{"compound": "BHf4N2", "space_group": "Cmcm", "method": "r2SCAN meta-GGA", "remark": "doubtful: the average over energy may be far from the value at the Fermi level itself, and can even change the other way", "DOS within ~0.4 eV of E_F [states/eV per atom]": 0.332}